Simulation summary

compound & space group & case & functional & harmonic mean of the directional hole effective masses [mₑ] & ΔE vs. the undeformed cell [meV per atom] & average in-plane stress (tensile positive) [GPa] \\
\hline
S1 Se1 Zn2 & P3m1, no. 156 & +1% isotropic strain within the (0001) plane & PBE+U & 0.359 & 1.687 & 1.260 \\